Computed values

[PBEsol] RuMg2H6 (Fm-3m, No. 225), (1 1 1) surface, 11.4 Å thick layer: ionization potential = 5.3 eV
[rev-vdW-DF2] MoSSe (Pmma), sheet, 1 layer: ionization potential = 5.8 eV
[HSE12s] CaTiF6, (001) film, about 8 Å thick: ionization potential = 11.8 eV
[r2SCAN] VCs2F4 (I4/mmm, No. 139), (1 0 0) surface, 6.3 Å thick layer (remark: not the ground state): ionization potential = 1.3 eV
[r2SCAN] CdPb2Se2Te (Immm, No. 71), (0 1 0) surface, 9.1 Å thick layer: ionization potential = 4.5 eV
[HSE06] La2I5 (P2_1/m, No. 11), (1 1 0) surface, 7.7 Å thick layer (remark: doubtful: this k-mesh is coarse for a metal): ionization potential = 4.7 eV
[r2SCAN] WSTe (Pm), sheet, 1 layer: ionization potential = 5.1 eV
[PBEsol] LaBrI2 (P2_1/m, No. 11), (1 1 0) surface, 11.6 Å thick layer: ionization potential = 6.3 eV
[LDA] GaHg2CsSe4 (I222, No. 23), (0 0 1) surface, 4.6 Å thick layer: ionization potential = 5.5 eV
[LDA] SnPdSe4 (C2/m, No. 12), sheet, N = 2 layers: ionization potential = 5.7 eV
[r2SCAN+D3(BJ)-ATM] NbSe2Br2 (C2/m, No. 12), sheet, 1L nanosheet: ionization potential = 5.5 eV
[LDA] Mo4S5Se2Te (Pm, No. 6), sheet, N = 3 layers (remark: doubtful): ionization potential = 4.3 eV
[HSE06] SrLiP (P6_3/mmc, No. 194), (11-20) surface, 6.5 Å thick layer: ionization potential = 3.8 eV
[PBEsol] ordered Cd0.5Zn0.5S (I-42d, No. 122), (1 1 0) surface, 7.9 Å thick layer: ionization potential = 6.0 eV
[PBEsol] Sr6SeTe5 (C2/m, No. 12), (0 1 0) surface, 13.9 Å thick layer: ionization potential = 4.3 eV
[HISS] MgTi3O6 (R-3), (11-20) surface, 5.2 Å film: ionization potential = 5.3 eV